SrCaF4 (I41/amd) by DFT (r2SCAN) → Pugh's ratio B/G 2.13, v_l 5.89 km/s, transverse wave speed c_T 3.16 km/s, average sound speed v_avg 3.53 km/s, θ_Debye 429 K, κ_min 1.1 W/m-K; vs observed: Ca0.5Sr0.5F2 (alloy, Fm-3m): Debye temperature = 346 K (diffraction, X-ray Debye-Waller factor)
Ca3MgAu4 (P4/mmm) by DFT (r2SCAN) (remark: metallic, and in good metals electrons carry most of the heat) → Pugh's ratio B/G 2.69, v_l 3.24 km/s, transverse wave speed c_T 1.62 km/s, average sound speed v_avg 1.81 km/s, θ_Debye 193 K, κ_min 0.46 W/m-K
Mn2CuSnGe (Pmma) by DFT (r2SCAN) (remark: metallic, and in good metals electrons carry most of the heat) → Pugh's ratio B/G 1.63, v_l 4.51 km/s, transverse wave speed c_T 2.62 km/s, average sound speed v_avg 2.91 km/s, θ_Debye 343 K, κ_min 0.85 W/m-K
CaNi2Sn (P63/mmc) by DFT (r2SCAN) (remark: metallic, and in good metals electrons carry most of the heat) → Pugh's ratio B/G 1.99, v_l 4.42 km/s, transverse wave speed c_T 2.43 km/s, average sound speed v_avg 2.70 km/s, θ_Debye 298 K, κ_min 0.71 W/m-K